Computed values

* NbCo4Pt (space group F-43m), neutral Pt antisite on the Co site (Pt_Co), 24-site supercell: PBEsol+DMFT max. long-lived d moment (PM state) 0.640 Bohr magnetons, highest instantaneous on-site magnetic moment of the d electrons 1.745 Bohr magnetons